DFT results

Compound	Space group	Functional	Result
K2Au4AsP	P1	GGA-PBEsol	hole mass (harmonic mean over directions) 0.154 m_e; energy relative to the I-4 order 1.009 meV/atom
BeCd2SSe2	Cm	r²SCAN	hole mass (harmonic mean over directions) 0.365 m_e; shear modulus (Hill average) 23.72 GPa; Young's modulus (Hill average) 63.07 GPa; Poisson's ratio (Hill average) 0.329; longitudinal speed of sound in a polycrystal 4.300 km/s
monoclinic ordered SnTe0.125S0.875	Cm	rev-vdW-DF2	hole mass (harmonic mean over directions) 1.011 m_e
cubic Au3La3Sb4	I-43d	GGA-PBEsol	hole mass (harmonic mean over directions) 0.531 m_e